Computed values

Crystal  Method  Volume change on adding the dopant [Å3]  Residual energy E_res after removing the dopant [eV]  Magnitude of the irreversible volume change left after dopant removal [Å3]
P_Si impurity at film site 19 in wide sample 5 of the Si/a-Ti₀.₅₀Si₀.₅₀ interface (local coordination 7 Ti + 2 Si)  r²SCAN  -1.28  0.00020  0.048
Ga for Ge in the film (site 6, with 3 Ti, 1 Ge and 2 Si as neighbours) at a contact of amorphous Ti0.33(Si,Ge)0.67 on Si0.5Ge0.5, sample 3  r²SCAN  -0.616  0.0011  0.15
As impurity occupying Si site 8 in the amorphous Ti₀.₆₂Si₀.₃₈ contact film on Si (sample 1, neighbouring atoms: 6 Ti and 2 Si)  r²SCAN  1.03  0.00010  0.0048
P for Si in plane 3 (site 1, with 2 Ge and 2 Si as neighbours) at a contact of amorphous Ti0.50(Si,Ge)0.50 on Si0.5Ge0.5, sample 1  r²SCAN  -0.224  0.0011  0.47